Simulation summary

| compound | symmetry | system | functional | remark | result |
|---|---|---|---|---|---|
| Ag3In7Sn2 | P3m1 | neutral In-on-Sn antisite (In_Sn) (next to 3 Ag, 3 In and 6 Sn), 36-atom cell | DFT-r2SCAN | - | near-Fermi-level density of states (DOS, window half-width ≈ 0.4 eV) 0.377 states/eV per atom |
| Hf2Au8Zn | Immm | (001) slab, 19.0 Å film | DFT-PBEsol | - | surface energy per unit area 1.60 J/m2 |
| Hf5Ga2C3 | C2/m | - | r²SCAN+D3(BJ) | - | near-Fermi-level density of states (DOS, window half-width ≈ 0.4 eV) 0.250 states/eV per atom |
| TlCdSbBr6 | P312 | (11-20) slab, 10.7 Å film | rev-vdW-DF2 | - | ionisation energy 6.79 eV |
| Ba5CaAs6 | Amm2 | - | SCAN+rVV10 | doubtful: it includes the strain energy of another functional's geometry | ΔE_mix vs. P-62m CaAs and P-62m BaAs 13.52 meV/atom |
| In7Al | Fm-3m | neutral vacant Al site (Va_Al), 32-atom cell | DFT-r2SCAN | doubtful | near-Fermi-level density of states (DOS, window half-width ≈ 0.4 eV) 0.532 states/eV per atom |
| KCrSeTe | R3m | - | DFT (LDA) | - | net magnetization 0.75 μ_B/atom |
| Cu2RhSe4 | P2/m | (001) slab, 17.1 Å film | DFT-r2SCAN | - | near-Fermi-level density of states (DOS, window half-width ≈ 0.2 eV) 0.400 states/eV per atom |
| ZrGe2O6 | C2/c | vanadium dopant on a Zr site, 1 in 4 | DD-RSH-CAM | - | calculated energy gap between occupied and unoccupied states 6.302 eV; net μ_spin per cell 1 μ_B; largest single-site spin moment (m_max) 0.864 μ_B |
| Hf3AlN | Cmcm | B dopant on a N site (B_N), 1 in 6 | DFT-PBEsol | - | substitutional energy 2.92 eV |
| GaP | - | vanadium dopant on a Ga site, 1 in 27 | DFT-r2SCAN | - | substitutional energy 0.63 eV |
| ZrCo4Au | F-43m | Ir substituting for Co, 1 in 16 | r²SCAN+rVV10 | doubtful | net μ_spin per cell 22.92 μ_B |
| MnFe7 | I4/mmm | - | MACE-MPA-0 (machine-learned potential) | without LO-TO splitting | maximum zone-center phonon frequency (no LO-TO splitting) 234 cm^-1 |
| FeCoHfSi2 | I-4m2 | neutral Co-on-Fe antisite (Co_Fe), 25-atom cell, from the pure elements | N12 | doubtful: it includes the strain energy of another functional's geometry | E_f -0.25 eV |
| Ga2Al2P3As | P3m1 | neutral vacant Al site (Va_Al) (next to 4 P), 32-atom cell | DFT-PBEsol | doubtful | net μ_spin per cell 0.923 μ_B |
| Pt4Cu5Al | P-1 | (001) slab, 11.5 Å film | DFT-HSE06 | doubtful: it includes the strain energy of another functional's geometry | surface energy per unit area 1.79 J/m2 |